First-principles data

## TaZr$_{2}$C$_{2}$N (space group P3m1)
PBEsol results
product of resistivity and electron mean free path along the c direction: 13.28 10⁻¹⁶ Ω m²

## RuNi intermetallic (space group P3m1)
PBE results
product of resistivity and electron mean free path along the c direction: 8.359 10⁻¹⁶ Ω m²

## Be (space group P6$_{3}$/mmc)
PBEsol results
product of resistivity and electron mean free path along the c direction: 25.36 10⁻¹⁶ Ω m²

## L10 CoPt, no spin
PBE results
product of resistivity and electron mean free path along the c direction: 3.094 10⁻¹⁶ Ω m²
relative energy (reference: run with ferromagnetic initial moments): 324.8 meV per Co atom

## copper thallium selenide (Cu$_{2}$TlSe$_{2}$) (space group I4/mmm)
PBEsol results
product of resistivity and electron mean free path along the c direction: 46.78 10⁻¹⁶ Ω m²

## platinum nickel silicide (PtNiSi) (space group P3m1)
PBE results
product of resistivity and electron mean free path along the c direction: 11.52 10⁻¹⁶ Ω m²

## TiAgAl$_{2}$ intermetallic (space group R3m), on the lattice of TiCuAl2
PBE results
product of resistivity and electron mean free path along the c direction: 28.54 10⁻¹⁶ Ω m²

## Ti$_{2}$NbCN$_{2}$ (space group P3m1)
PBE results
product of resistivity and electron mean free path along the c direction: 8.955 10⁻¹⁶ Ω m²

## WTaGe$_{2}$Si$_{2}$ (space group P4mm)
PBE results
product of resistivity and electron mean free path along the c direction: 58.22 10⁻¹⁶ Ω m²

## Ta$_{2}$NbC$_{2}$Si (space group I4mm)
PBEsol results
remark: doubtful
product of resistivity and electron mean free path along the c direction: 69.17 10⁻¹⁶ Ω m²

## Ru2Co (space group P-62m)
PBEsol results
product of resistivity and electron mean free path along the c direction: 5.613 10⁻¹⁶ Ω m²

## Ir2RhAl3 (space group P4/mmm)
PBE results
product of resistivity and electron mean free path along the c direction: 24.53 10⁻¹⁶ Ω m²
Poisson's ratio ν$_{H}$ in the Hill approximation: 0.289
longitudinal sound speed in the polycrystalline material: 5.606 km s⁻¹
transverse sound velocity v$_{t}$ of the polycrystalline aggregate: 3.056 km s⁻¹
elastic Debye temperature θ$_{D}$: 424.7 K

## hexagonal WC
LAK results
product of resistivity and electron mean free path along the c direction: 36.84 10⁻¹⁶ Ω m²

## Ti$_{2}$VCN$_{2}$ (space group P$\bar{3}$m1)
PBE results
remark: doubtful
product of resistivity and electron mean free path along the c direction: 11.25 10⁻¹⁶ Ω m²

## calcium cobalt germanide (CaCo$_{2}$Ge$_{2}$) (space group I4/mmm), on the lattice of YCo2Ge2
PBEsol results
product of resistivity and electron mean free path along the c direction: 13.05 10⁻¹⁶ Ω m²

## lanthanum iridium germanide (LaIrGe$_{3}$) (space group I4mm)
PBEsol results
product of resistivity and electron mean free path along the c direction: 17.75 10⁻¹⁶ Ω m²

## YNi$_{2}$P$_{2}$C (space group I4/mmm)
PBE results
product of resistivity and electron mean free path along the c direction: 12.29 10⁻¹⁶ Ω m²

## HfTi$_{2}$C$_{2}$N (space group P$\bar{3}$m1)
PBEsol results
product of resistivity and electron mean free path along the c direction: 14.67 10⁻¹⁶ Ω m²

## Zr$_{2}$NbCN$_{2}$ (space group I4mm)
PBEsol results
product of resistivity and electron mean free path along the c direction: 19.81 10⁻¹⁶ Ω m²

## CaPd2As2 (space group I4/mmm)
PBE results
product of resistivity and electron mean free path along the c direction: 10.53 10⁻¹⁶ Ω m²

## zirconium silicide (Zr$_{2}$Si) (space group I4/mcm)
PBEsol results
product of resistivity and electron mean free path along the c direction: 12.30 10⁻¹⁶ Ω m²

## cobalt zirconium silicide (Co$_{2}$ZrSi$_{2}$) (space group I4/mmm)
PBE results
product of resistivity and electron mean free path along the c direction: 8.455 10⁻¹⁶ Ω m²

## lanthanum palladium silicide (LaPd$_{2}$Si$_{2}$) (space group I4/mmm)
PBE results
product of resistivity and electron mean free path along the c direction: 8.500 10⁻¹⁶ Ω m²

## Hf$_{2}$ZrCN$_{2}$ (space group I4mm)
PBEsol results
product of resistivity and electron mean free path along the c direction: 14.77 10⁻¹⁶ Ω m²